F/Si(100)-(2×1) with F-Si-Si-F dimers, etch step (*Ge)2(*GeF)SiF + HF(g) → (*Ge)(*GeF)SiF2 + *GeH (HF breaking the Si-Ge back bond; Ge in place of three of the site's Si neighbours), A_cell = 1.18 nm² / RPBE//r2SCAN+rVV10 (remark: r2SCAN+rVV10 missed its lab check on barriers) / E_act (adsorbed reactants → TS): 1.43 eV / E(TS) − E(separated reactants): 1.44 eV / ΔE‡_rev: 1.63 eV
parallel-oriented WSe2 bilayer during a lateral shift of its top layer from AbA BcB to AbA CaC stacking, ε_biaxial = +2%, registry given bottom first, anions in caps / optB86b-vdW (remark: not checked against measurements; sensitive to the choice of valence shells) / formation energy of a shear domain wall within the FK model: 0.905 eV/nm / tensile domain wall energy γDW from the Frenkel-Kontorova model: 1.421 eV/nm / tensile DW width (FK model): 6.00 nm